Rb3MnF7 [P4/mbm]; r2SCAN+U (remark: without LO-TO splitting); top optical phonon 656 cm-1
Ca2TaMoO6 [P2_1/c, #14], for T = 600 K; r2SCAN+U; lattice thermal conductivity 3.4 W/(m K); isotopically pure lattice thermal conductivity 3.4 W/(m K); lattice thermal conductivity in 100 nm grains 2.8 W/(m K); lattice thermal diffusivity 1.1 mm²/s; isochoric heat capacity 3.16 MJ/(m³ K); heat capacity weighted anharmonic linewidth percent of frequency 4.5
CuCr2O4 [I4_1/amd, #141], for T = 600 K; r2SCAN+U; frequency below which heat is carried in 100 nm grains (50%) 130 cm-1; frequency below which heat is carried in 100 nm grains (90%) 362 cm-1
MgB4 [Pnma, #62]; DFT (r2SCAN); vibrational free energy (50 K) 110 meV/atom; vibrational free energy (100 K) 110 meV/atom; vibrational free energy (200 K) 106 meV/atom; vibrational free energy (298 K) 99 meV/atom; vibrational free energy (600 K) 48 meV/atom; vibrational free energy (1000 K) -69 meV/atom